First-principles data

compound & symmetry & case & method & density of electronic states g(E) within roughly 0.2 eV on either side of the Fermi level [states/eV per atom] \\
\hline
IrSnS4 & C2/m, no. 12 & sheet, 4 layers & HSE12 & 0.360 \\
Hf6AuAs2 (10-10) & P-62m, no. 189 & 12.8 Å film & PBEsol & 0.916 \\
MgTi2Ir2 & - & (101) film, about 11 Å thick (on the ordered crystal's own axes), with Rh for the outermost Ir & HSE06 & 0.499 \\
Ru3Pt5 & P4/mmm, no. 123 & - & HSE06 & 0.972 \\